DFT results

We ran DFT-PBEsol on Co3Mn in Pm-3m and found that its calculated band-gap energy is 0.00 eV.